Within SevenNet-l3i5 (machine-learned potential), PtAuCd₂Ge₂ (R-3m) (remark: without LO-TO splitting) is found to have a highest-frequency Γ mode without LO–TO splitting of 137 1/cm.